{"formula": "Tm2MgGe2", "sg": "P4/mbm", "xc": "DFT-r2SCAN", "remark": "metallic, and in good metals electrons carry most of the heat", "bulk modulus divided by modulus of rigidity": 1.27, "longitudinal acoustic velocity [km/s]": 4.63, "transverse sound velocity [km/s]": 2.87, "mean sound velocity v_m [km/s]": 3.17, "characteristic Debye temperature Θ [K]": 340, "κ_min [W/mK]": 0.75}
{"formula": "triclinic C10H7F2MnO2", "sg": "P-1", "xc": "r2SCAN+rVV10", "bulk modulus divided by modulus of rigidity": 2.06, "longitudinal acoustic velocity [km/s]": 3.44, "transverse sound velocity [km/s]": 1.87, "mean sound velocity v_m [km/s]": 2.08, "characteristic Debye temperature Θ [K]": 286, "κ_min [W/mK]": 0.85}
{"formula": "tetragonal Zr3Ag4", "sg": "I4/mmm", "xc": "DFT-r2SCAN", "remark": "metallic, and in good metals electrons carry most of the heat", "bulk modulus divided by modulus of rigidity": 2.45, "longitudinal acoustic velocity [km/s]": 4.61, "transverse sound velocity [km/s]": 2.37, "mean sound velocity v_m [km/s]": 2.65, "characteristic Debye temperature Θ [K]": 293, "κ_min [W/mK]": 0.72}
{"formula": "Mn2Rh", "sg": "Cmcm", "xc": "DFT-r2SCAN", "remark": "metallic, and in good metals electrons carry most of the heat", "bulk modulus divided by modulus of rigidity": 1.68, "longitudinal acoustic velocity [km/s]": 5.34, "transverse sound velocity [km/s]": 3.08, "mean sound velocity v_m [km/s]": 3.42, "characteristic Debye temperature Θ [K]": 423, "κ_min [W/mK]": 1.1}
{"formula": "monoclinic Ag(NO3)2", "sg": "C2/c", "xc": "r2SCAN+rVV10", "bulk modulus divided by modulus of rigidity": 3.80, "longitudinal acoustic velocity [km/s]": 3.37, "transverse sound velocity [km/s]": 1.49, "mean sound velocity v_m [km/s]": 1.68, "characteristic Debye temperature Θ [K]": 209, "κ_min [W/mK]": 0.62}
{"formula": "tetragonal Fr2YbBr4", "sg": "I4/mmm", "xc": "r2SCAN+rVV10", "bulk modulus divided by modulus of rigidity": 2.66, "longitudinal acoustic velocity [km/s]": 2.28, "transverse sound velocity [km/s]": 1.14, "mean sound velocity v_m [km/s]": 1.28, "characteristic Debye temperature Θ [K]": 110, "κ_min [W/mK]": 0.21}
{"formula": "orthorhombic Sr6CuZn5", "sg": "Cmmm", "xc": "DFT-r2SCAN", "remark": "metallic, and in good metals electrons carry most of the heat", "bulk modulus divided by modulus of rigidity": 1.63, "longitudinal acoustic velocity [km/s]": 3.45, "transverse sound velocity [km/s]": 2.00, "mean sound velocity v_m [km/s]": 2.22, "characteristic Debye temperature Θ [K]": 216, "κ_min [W/mK]": 0.44}
{"formula": "Cr2P", "sg": "P-62m", "xc": "DFT-r2SCAN", "remark": "metallic, and in good metals electrons carry most of the heat", "bulk modulus divided by modulus of rigidity": 1.38, "longitudinal acoustic velocity [km/s]": 6.14, "transverse sound velocity [km/s]": 3.73, "mean sound velocity v_m [km/s]": 4.12, "characteristic Debye temperature Θ [K]": 519, "κ_min [W/mK]": 1.4}
{"formula": "beta-FeB", "sg": "Pnma", "xc": "DFT-r2SCAN", "remark": "metallic, and in good metals electrons carry most of the heat", "bulk modulus divided by modulus of rigidity": 1.44, "longitudinal acoustic velocity [km/s]": 8.19, "transverse sound velocity [km/s]": 4.92, "mean sound velocity v_m [km/s]": 5.44, "characteristic Debye temperature Θ [K]": 805, "κ_min [W/mK]": 2.5}
{"formula": "monoclinic Lu6Si4O17", "sg": "P2/c", "xc": "DFT-r2SCAN", "bulk modulus divided by modulus of rigidity": 2.09, "longitudinal acoustic velocity [km/s]": 5.59, "transverse sound velocity [km/s]": 3.02, "mean sound velocity v_m [km/s]": 3.37, "characteristic Debye temperature Θ [K]": 430, "κ_min [W/mK]": 1.2}
{"formula": "rhombohedral Ba6Sc2W3O18", "sg": "R-3m", "xc": "DFT-r2SCAN", "bulk modulus divided by modulus of rigidity": 1.83, "longitudinal acoustic velocity [km/s]": 5.52, "transverse sound velocity [km/s]": 3.11, "mean sound velocity v_m [km/s]": 3.46, "characteristic Debye temperature Θ [K]": 426, "κ_min [W/mK]": 1.1}
{"formula": "tetragonal Rb2MnV2O7", "sg": "P4_2/mnm", "xc": "r2SCAN+U", "bulk modulus divided by modulus of rigidity": 2.32, "longitudinal acoustic velocity [km/s]": 4.19, "transverse sound velocity [km/s]": 2.20, "mean sound velocity v_m [km/s]": 2.46, "characteristic Debye temperature Θ [K]": 278, "κ_min [W/mK]": 0.69}